First-principles data

SevenNet-0 (machine-learned potential) run on tetragonal FeCr in P4/mmm, 3/3 superlattice finished: bulk elastic modulus = 272 GPa
MS2 run on monoclinic W₂NbTaGe₂Si₆ in Pm, 1/1 superlattice finished: DOS within ~0.4 eV of E_F = 0.250 states/eV per atom
LDA run on tetragonal NbTaSrLi₂O₇ in I4mm, 1/1 superlattice finished: reciprocal of the direction-averaged inverse hole effective mass = 1.492 m0
PBE run on orthorhombic Ta₂NbTiSi₈ in C222, 2/2 superlattice finished: mean bond length at the Nb site for 14-fold coordination = 2.872 Å
PET-OMAD-S (machine-learned potential) run on tetragonal ordered Al₀.₅Ga₀.₅N in P-4m2, 3/3 superlattice finished: mean atomic volume = 10.9 Å³ per atom
PET-MAD-S 1.6 (machine-learned potential) run on Mg4S2SeTe in Pm finished: Debye temperature from elastic wave velocities = 271.5 K
PET-OMAD-S (machine-learned potential) run on monoclinic Cd₂Pb₂Se₂TeS in Pm, 1/1 superlattice finished: E_form = -0.45 eV/atom
revPBE+D3(BJ) run on monoclinic PbSnGe₂P₂As₂ in Cm, 1/1 superlattice finished: E_form = 0.02 eV/atom
optB88-vdW run on CuAu-ordered Al₀.₅Ga₀.₅As in P-4m2 finished: m_e* = 0.08 m0
PBE+D3(BJ) run on GaSe, 2D form, two monolayers stacked with a 180° twist, selenium over hollow sites finished: CBM depth below vacuum = 3.99 eV
r2SCAN run on tetragonal TaVO₄ in I-4m2 finished: DOS within ~0.4 eV of E_F = 0.228 states/eV per atom, DOS spin polarization near E_F = 89.09 %, maximum spin magnetic moment on a single atom = 1.870 μ_B
PBE+D3(BJ) run on NiClBr, sheet finished: calculated band gap = 0.91 eV